B2GP-PLYP-D3(BJ)//ωB97X-D3(BJ) gives the gas-phase dissociative electron attachment e⁻ + Ni(MeCp)(allyl) → Ni(MeCp)⁻ + allyl (remark: not checked against measurements; a ground state's spin is unsure) a thermochemical threshold at 0 K of 2.76 eV.
B2GP-PLYP-D3(BJ)//ωB97X-D3(BJ) predicts that the appearance of F⁺ from gaseous Ta(CF3)F4 under electron impact (co-products: Ta(CF3)F3 + 2 e⁻) (remark: not checked against measurements) has a thermochemical threshold at 0 K of 23.36 eV.
B2GP-PLYP-D3(BJ)//ωB97X-D3(BJ) gives the gas-phase ion-pair formation e⁻ + ZnMe(OtBu) → Zn(OtBu)⁺ + CH3⁻ + e⁻ (remark: not checked against measurements) a thermochemical threshold at 0 K of 11.19 eV.
r2SCAN-D4//ωB97X-D3(BJ) gives the gas-phase dissociative ionization e⁻ + TaF5(NHMe2) → TaF5 + HNMe2⁺ + 2 e⁻ (remark: not checked against measurements) a thermochemical threshold at 0 K of 9.41 eV.
B2GP-PLYP-D3(BJ)//ωB97X-D3(BJ) gives dissociative electron ionisation of isolated CHF2OCH3 (products: CHF2O, CH3⁺, 2 e⁻) (parent molecule: difluoromethyl methyl ether) (remark: this method's mean absolute error is over its lab check's limit) a thermochemical threshold at 0 K of 13.62 eV.
B2GP-PLYP-D3(BJ)//ωB97X-D3(BJ) gives the gas-phase electron-impact dissociative ionization e + GaHBr2 → GaHBr⁺ + Br + 2e (remark: not checked against measurements) a thermochemical threshold at 0 K of 11.08 eV.
B2GP-PLYP-D3(BJ)//ωB97X-D3(BJ) gives the gas-phase electron-impact dissociative ionization e + CF3CN → CF2CN⁺ + F + 2e (parent molecule: trifluoroacetonitrile) (remark: this method's mean absolute error is over its lab check's limit) a thermochemical threshold at 0 K of 14.40 eV.
r2SCAN-D4//ωB97X-D3(BJ) gives the gas-phase dissociative ionization e⁻ + Si(O)Me → SiMe⁺ + O + 2 e⁻ (remark: not checked against measurements) a thermochemical threshold at 0 K of 13.49 eV.
CCSD(T)//ωB97X-D3(BJ) gives the gas-phase ion-pair formation e⁻ + Me2NNH2 → (CH3)2NNH⁺ + H⁻ + e⁻ (parent molecule: 1,1-dimethylhydrazine) (remark: not checked against measurements) a thermochemical threshold at 0 K of 9.14 eV.
B2GP-PLYP-D3(BJ)//ωB97X-D3(BJ) gives SiCl2⁻ formation by electron attachment to gas-phase SiCl3 with loss of a neutral chlorine atom (remark: not checked against measurements) a thermochemical threshold at 0 K of 1.67 eV.
PBE0-D3(BJ)//ωB97X-D3(BJ) predicts that dissociative electron capture by gaseous ReO3Br to give ReO2Br + O⁻ (remark: not checked against measurements) has a thermochemical threshold at 0 K of 4.60 eV.
ωB97M-V//ωB97X-D3(BJ) predicts that dissociative electron capture by gaseous B(O)H to give BH + O⁻ (remark: not checked against measurements) has a thermochemical threshold at 0 K of 8.10 eV.
PBE0-D3(BJ)//ωB97X-D3(BJ) predicts that the gas-phase dissociative electron attachment e⁻ + Cu(acac) → Cu⁻ + acac (acac: acetylacetonato) (remark: not checked against measurements) has a thermochemical threshold at 0 K of 2.14 eV.
CCSD(T)//ωB97X-D3(BJ) predicts that the gas-phase dissociative ionization e⁻ + AlCl(OtBu) → Al(OtBu)⁺ + Cl + 2 e⁻ (remark: not checked against measurements) has a thermochemical threshold at 0 K of 11.47 eV.
B2GP-PLYP-D3(BJ)//ωB97X-D3(BJ) predicts that dissociative electron capture by gaseous SnClBr to give SnBr + Cl⁻ (remark: not checked against measurements) has a thermochemical threshold at 0 K of 0.36 eV.
ωB97M-V//ωB97X-D3(BJ) predicts that the gas-phase ion-pair formation e⁻ + GaMe(NH2) → Ga(NH2)⁺ + CH3⁻ + e⁻ (remark: not checked against measurements) has a thermochemical threshold at 0 K of 9.51 eV.